Calculated properties

Q: What does PBE0-D3(BJ)//ωB97X-D3(BJ) give for the GaHBr + Br channel of gas-phase GaHBr2 dissociation (remark: not checked against measurements)?
A: The BDE(0 K) is 3.69 eV.